First-principles data

Q: What does RPBE//r2SCAN+rVV10 give for the reaction 1/2 H2(g) → H(surface) on silicon (111) surface, fully hydrogen-terminated with one H per top Si atom, after adsorbing 5.2 H per nm² (1.15 nm² supercell) (remark: r2SCAN+rVV10 missed its lab check on metals; a rebuilt layer, which a real surface needn't reach)?
A: The mean reaction energy between zero coverage and this coverage is 0.17 eV and the mean energy of reaction for raising the coverage from 3.5 per nm² to this value is -0.18 eV.

Q: What does PBEsol give for the band of the symmetric N-C stretch of CH3 bonded to N (mixed with the rock of CH3 bonded to N; 2 modes per cell) at the reacting site after the step N-H* + HfCp(NMe2)3 → N-Hf(C5H5)(NMe2)2* + HNMe2 on β-phase Si₃N₄ (0001) surface with areal densities of 6.0 NH₂/nm² and 6.0 NH/nm² (1.5 nm² surface cell) (remark: not checked against measurements; the product may have lower forms)?
A: The out-of-plane IR intensity per cell is 11 km/mol.

Q: What does scalar-relativistic MP2 give for the Ca–Rh pair (neutral atoms, isolated) (lowest-energy state found, with respect to the isolated atoms) (remark: not checked against measurements; less sure, as one determinant describes the pair poorly)?
A: The E_int at R = 1.8 Å is -1.602 eV and the E_int at R = 2 Å is -1.502 eV.

Q: What does r2SCAN+rVV10 give for the reaction CH3S* → CH3* + S* at a full inhibitor layer of methanethiol (bound by MeSH → CH3S* + ½ H2; 6.2 per nm²) on bare TiN(100) slab (surface cell area 1.78 nm²) (remark: this method missed its lab check on layers' densities and losses; the products may lie far above their lowest places)?
A: The E_rxn, adsorbed final state is 0.93 eV.

Task: estimate the r2SCAN+rVV10 result for a C atom (bonded to 2 O and C, and to Si of the surface) of intact adsorbed CF3COOH on bare NiSi(010), in the setting Pnma, whose b is the shortest axis (coverage 0.89 per nm²) (remark: the thin slab distorts; the surface is metastable, as it has a lower form; at best metastable, as a reacted form is lower).
Answer: shortest C–O bond 1.38 Å, maximum bond distance r_max(C–O) 1.45 Å, bonded C–C distance 1.53 Å, distance from adsorbate C to the bonded surface Si atom 2.00 Å and height h above the top non-H atom of the adsorbate-free slab 1.7 Å

Q: What does r²SCAN give for the (10-11)[1-210] symmetric tilt grain boundary in AlB2-type TiB2 (remark: not checked against measurements)?
A: The grain boundary formation energy is 2.985 J/m2 and the grain-boundary free volume per unit area is 0.22 Å.

Task: estimate the rev-vdW-DF2 result for SiH₂ adsorbed on the Mo(321) surface (remark: some starts fell apart, so it may be short-lived).
Answer: closest Si(ads)–Mo(surf) contact 2.53 Å, closest H(ads)–Mo(surf) contact 1.83 Å and longest Si–H bond in the adsorbed species 1.75 Å

Task: estimate the PBEsol ΔSCF on r2SCAN+rVV10 geometries result for an N atom (in Cl2H2MoNO; bonded to 2 H and Mo; donating an H bond to O) of the adsorbed product of the step O-MoOCl3* + NH3 → O-MoOCl2(NH2)* + HCl (earlier: MoOCl4 binds at O-H and loses Cl as HCl) on α-cristobalite SiO₂ (101) with silanol number αOH = 4.9 nm⁻² (single silanols) (adsorbed at an areal density of 0.61/nm²) (remark: not checked against measurements; the product may have lower forms; less sure, as electrons probably drifted into a level that the hole pulls down).
Answer: N 1s XPS peak shift in binding energy, referenced to N with 3 bonded H neighbours in NH₃ vapour -1.20 eV

Q: What does DD-PBE0 on HSE06 geometries give for the N_O defect in bixbyite indium oxide (Ia3̄, #206) (charge 0, spin 1/2, about C1 symmetry, nucleus: In with 1 N at 2.13 Å and 5 O at 2.17 to 2.25 Å, 2.13 Å from the atom with the most spin)?
A: The quadrupolar coupling constant CQ of ¹¹⁵In is -200 MHz and the integrated spin magnetization in the atom's Voronoi volume is -0.006 electrons.

Q: What does PBEsol give for the exchange of a solute Si atom with a neighboring Nb vacancy in cubic niobium (Nb) (Im3̄m, #229) (2.86 Å hop along (0.5, 0.5, 0.5) in fractional coordinates) (remark: not checked against measurements)?
A: The saddle-point energy relative to the initial state is 0.76 eV.

Task: estimate the HISS result for interstitial O in amorphous InGaZnO4 (cooled at 270 K/ps) (at a site where it rests at charge 0 as a peroxide ion, with O bonded to Ga at 2.05 Å, and O bonded to Zn at 1.98 Å, In at 2.28 Å, In at 2.29 Å, Fermi level at the conduction band minimum, against ½O2) (remark: a learned potential made the glass; not checked against measurements, and a related check on crystals missed; one site in one model).
Answer: ΔEf (charge 0) 1.46 eV

Q: What does HSE06 (partly with r2SCAN force constants) + T-matrix and Boltzmann transport give for F on C's site in C (Fd-3m) (charge +2, 1 unpaired electron, no free-carrier scattering, 1e20 defects/cm³) (remark: the same calculation in r2SCAN missed its lab check on dopants that give free carriers; leaves out scattering by the defect's spin or reorientation; from a small supercell, whose images affect the defect strongly)?
A: The 300 K lattice thermal conductivity with phonon MFPs boundary-limited to 20 nm is 62.0 W/(m·K), the 300 K lattice thermal conductivity with phonon MFPs boundary-limited to 100 nm is 159 W/(m·K) and the 300 K lattice thermal conductivity with phonon MFPs boundary-limited to 1000 nm is 296 W/(m·K).